| crystal | case | functional | remark | W 4f7/2 core-level binding energy relative to EF (calibrated against one experimental peak) [eV] | W 4f7/2 BE shift from the substrate signal [eV] | W 4f7/2 XPS shift due to initial-state effects, measured from the substrate's own peak [eV] | W 4f7/2 XPS shift due to final-state effects, measured from the substrate's own peak [eV] |
|---|---|---|---|---|---|---|---|
| clean (110) surface of tungsten | surface W atom (bonded to 10 W, and to Cl of the adsorbate; level with the adsorbate-free surface's top heavy atom; one of 4 alike) beside intact adsorbed Si2Cl6, coverage 0.88 per nm² | r²SCAN ΔSCF on r²SCAN+rVV10 geometries | its lab check passed, but had no case like this; at best metastable, as a reacted form is lower | 31.20 | -0.19 | -0.01 | -0.18 |